Compound & Space group & System & Method & Remark & Hole eff. mass (directional harmonic avg.) [mₑ] \\
\hline
Br2 C1 Y2 & No. 166 & 2D sheet, 1 monolayer & LDA (VWN) & doubtful & 0.689 \\
YAlCO & P63mc & - & r²SCAN & - & 0.626 \\